Task: estimate the PBEsol result for a freestanding sheet of PtS2Se2Sn (space group Pm, monoclinic) (2 layers) (remark: doubtful: it includes the strain energy of another functional's geometry).
Answer: cleavage energy E_cl 0.1 J/m2

Task: estimate the PBE result for the (110) facet of scandium indium nitride (Sc2InN3) (space group I4/mmm, tetragonal) (4.6 Å film).
Answer: ionization potential (IP) 4.0 eV

Q: What does r2SCAN give for the (001) surface of BaNi2As2 (space group C2/m) (11.7 Å film)?
A: The electronic density of states near the Fermi level (within about 0.2 eV) is 0.608 states/eV per atom.

Task: estimate the r2SCAN result for the ordered GaP0.2As0.4Sb0.4(11-20) surface (space group R3m, rhombohedral) (6.2 Å film).
Answer: ionization potential (IP) 5.1 eV

Task: estimate the PBE result for the L11 CuPt(11-20) surface (space group R-3m, rhombohedral) (4.1 Å film).
Answer: surface formation energy 1.9 J/m2

Task: estimate the PBEsol result for CsP2S6Tl (space group Imm2, orthorhombic).
Answer: calculated lowest direct band-gap energy E_dir 1.623 eV

Q: What does optB86b-vdW give for the (0001) facet of Mn-Sn compound Mn3Sn (space group P6_3/mmc, hexagonal) (8.6 Å film)?
A: The work function is 4.6 eV.

Q: What does rev-vdW-DF2 give for a freestanding sheet of boron nitride (space group P-6m2, hexagonal) (1 layer)?
A: The formation energy is -1.3 eV/atom.

In the lab, SnO (P4/nmm) shows an ionisation energy of 4.65 eV (film, p-type, measured in air, photoelectron spectroscopy in air).
Q: What does LDA give for a freestanding sheet of romarchite (tin monoxide) (2 layers)?
A: The ionization potential (IP) is 4.8 eV.

Q: What does PBE0@PBE give for a freestanding sheet of BiBr4I2In (space group P1, triclinic) (1 layer)?
A: The CBM depth below vacuum is 4.0 eV.

Q: What does PBE give for the (001) surface of HfZrO4 (space group P21) (5.2 Å film)?
A: The ionization potential (IP) is 4.4 eV.

Q: What does HSE06@PBE give for the (11-20) surface of Cs4CdAsP (space group R3m) (9.3 Å film)?
A: The calculated VBM–CBM gap is 0.9 eV.